DFT (LDA) gives Cd2SiGeAs4 (I-4) (remark: doubtful: it includes the strain energy of another functional's geometry) a ΔEf of -0.06 eV per atom. DFT-PBEsol predicts that CoFeNi6 (Cmmm) has a ΔEf of -0.03 eV per atom. PBE+D3(BJ) gives ordered W0.75Mo0.25Se1.5Te0.5 (Pm) a ΔEf of -0.46 eV per atom. optB88-vdW gives ordered Ta0.5Nb0.5N (P4/mmm) a ΔEf of -1.05 eV per atom. revTPSS predicts that ordered W0.5Mo0.5O3 (P2_1/m) (P21/m order with 33% unlike pairs) (remark: doubtful: it includes the strain energy of another functional's geometry) has a ΔEf of -1.85 eV per atom. PET-OMAD-S (machine-learned potential) gives Ag5CuSn2 (Pmm2) a ΔEf of -0.01 eV per atom. WC predicts that HfTa2N3 (P-3m1) (remark: doubtful: it includes the strain energy of another functional's geometry) has a ΔEf of -1.31 eV per atom. vdW-DF-cx predicts that MnTe (R-3m) has a ΔEf of 0.10 eV per atom. Measurements on MnTe (P63/mmc) find a formation enthalpy of -26.6 kcal/mol (298 K, calorimetry).